[PET-MAD-S 1.6 (machine-learned potential)] orthorhombic CsRbAuP [Ama2]: lowest zone-centre optic mode frequency (negative when imaginary) = 34.83 cm⁻¹
[PBEsol+D3(BJ)] trigonal Rb4Al3InBi4H4 [P3m1]: harmonic average of the effective mass of holes over crystal directions = 0.068 mₑ
[LDA] rhombohedral BaCaPt3Cu [R3m]: V/N = 18.5 Å³ per atom
[GGA-PBEsol] Ta2RuRhCo2Al2 [P-4m2]: net spin moment = 0.27 μ_B/atom
[r2SCAN+D3(BJ)] tetragonal CuGaAl [P4/nmm]: V/N = 15.4 Å³ per atom
[PET-OMAD-S (machine-learned potential)] hexagonal Ca6Cu6As3PSb2 [P-6]: isotropic aggregate V_S = 2.917 km/s, Debye temperature from elastic wave velocities = 360.9 K
[HSE] ferroelectric RDP (RbH2PO4), fluorine incorporated on the oxygen sublattice (F(O)) (next to 1 H and 1 P), 1 in 16 (remark: doubtful): net spin magnetization integrated over the cell = 0.000 Bohr magnetons, maximum atom-resolved spin moment = 0.000 Bohr magnetons
[GAM] InSb-IV [Cmcm], bismuth incorporated on the indium sublattice (Bi(In)) (site 2 of 2), 1 in 12: DOS near E_F (about ±0.4 eV) = 0.391 states/eV per atom